Computed values

PBEsol run on LiNa2Sb (F-43m) finished: elastic constant C44 = 21.69 GPa, Poisson's ratio (Hill average) = 0.271, longitudinal speed of sound in a polycrystal = 3.758 km/s, transverse speed of sound in a polycrystal = 2.106 km/s, elastic Debye temperature = 246.8 K
r2SCAN run on NbTaSi3As (Cm) finished: volume = 16.8 Å³ per atom
PBEsol run on GaPd2AgSr (I-4m2) (remark: without LO-TO splitting) finished: highest zone-center phonon = 188 cm⁻¹
r2SCAN run on Zr2AuGa (Cmmm) finished: volume = 19.1 Å³ per atom
r2SCAN-L run on W3S8O (Cmmm), at a pressure of 4 GPa finished: density of states within about 0.4 eV of the Fermi level = 0.500 states/eV per atom
TASK run on NaLi3Te2 (P-4m2) (remark: doubtful) finished: electron effective mass = 0.38 electron masses
r2SCAN run on WPt2Cu (P4/mmm), +1.5% biaxial strain in the (100) plane, other dimensions held finished: lowest optical phonon at the zone centre (negative if imaginary) = 91.98 cm⁻¹
r2SCAN+D3(BJ)-ATM run on AuSbS2 (Pnma) finished: hole mass (harmonic mean over directions) = 0.659 m_e
PET-OMat-S (machine-learned potential) run on ZnHg2SeTe2 (Imm2), at a pressure of 6 GPa (remark: without LO-TO splitting) finished: highest zone-center phonon = 210 cm⁻¹
HSE06 run on RuCo2Si2 (I4/mmm), +2% (001) biaxial strain, out-of-plane dimension fixed (remark: without LO-TO splitting) finished: highest zone-center phonon = 491 cm⁻¹
N12 run on AuAgCs2Te2 (P-6m2) finished: bulk modulus = 25 GPa
r2SCAN run on PdSe2F (C2221) (remark: without LO-TO splitting) finished: highest zone-center phonon = 313 cm⁻¹